cubic CoNi₃Si₈ in Pm3̄m, No. 221, applied [001]–[110] shear of +4.5% | PBE | average nearest-neighbor distance: 2.316 Å | smallest first-neighbour distance of cobalt: 2.299 Å | first-shell Co bond distance (max.): 2.349 Å
tetragonal TiNbO₄ in I4₁md, No. 109 | PBE | max. atomic spin moment m_s: 0.333 μB
tetragonal RbN₂ in I4/mmm, No. 139, +1.5% biaxial strain parallel to (100), zero out-of-plane strain | PBEsol | density of states within about 0.2 eV of the Fermi energy: 0.671 states/eV per atom | average v_F: 3.263 10⁵ m/s | total energy per atom referenced to zero strain: 1.421 meV atom⁻¹ | average in-plane stress (tensile positive): 0.851 GPa
rhombohedral Ce₂SrPbO₆ in R3, No. 146 | PBEsol | volume per atom: 16.1 Å3/atom